Computed values

β-Si3N4 (space group P6_3/m), silver substitutional on silicon (Ag_Si), total magnetic moment 3 μB for q = 0 and 2 μB for q = -1 by DFT-HSE06 (remark: from an extrapolated curve; such barriers missed their lab check, and real ones can be far lower) → classical capture barrier from the configuration-coordinate curves (hole capture at charge -1) 0.07 eV